DFT results

Crystal & Case & Functional & Remark & Isotropic ²⁷Al hyperfine coupling a [MHz] & Axial ²⁷Al hyperfine coupling b (A∥ = a + 2b) [MHz] \\
\hline
alpha-Al₂O₃ & Hᵢ center, charge 0, spin 1/2, about S6 symmetry, nucleus: Al with 6 O at 1.85 to 1.97 Å, 5.51 Å from the atom with the most spin, mean of 6 alike & r2SCAN on HSE06 geometries & this charge is never the stable one; the isotropic part lacks core polarization & 1.40 & 0.14 \\
AlN & Va_Al-O_N, charge 0, spin 1, about Cs symmetry, nucleus: Al with 4 N at 1.87 to 1.89 Å, 1.87 Å from the atom with the most spin, mean of 2 alike, the higher in isotropic coupling's size of 2 such & PBEsol on HSE06 geometries & the isotropic part lacks core polarization & -11.3 & 0.57 \\